{"formula": "La2Rh3GaSi4 (lanthanum rhodium gallium silicide)", "sg": "P-4m2, #115", "case": "neutral Si vacancy (site 2 of 3), 30-site supercell, all Δμ = 0 relative to the elemental phases", "xc": "PET-OMAD-S (machine-learned potential)", "formation enthalpy [eV]": 1.62}